Computed values

According to r²SCAN, an O atom (bonded to 1 In and 1 Ga; 3.94 Å from the defect) at interstitial H (charge -1; as a hydroxyl; nearest metals Zn at 2.5 Å, Ga at 2.7 Å, Ga at 2.8 Å, Zn at 2.8 Å and In at 2.9 Å) in melt-quenched amorphous InGaZnO₄ (quench rate 3 K/ps) (remark: not checked against measurements; a learned potential made the glass; metals trap two of the electrons, and in HSE06 such forms are almost never as stable as charge +1; without the cell's charged background, about 0.2 eV higher per unit of positive charge; with the core hole its sign may differ) has an O 1s binding energy shift without final-state effects, relative to the O average in the defect-free film of -0.70 eV and an initial-state chemical shift of the O 1s XPS binding energy from the same atom's defect-free value of -0.10 eV.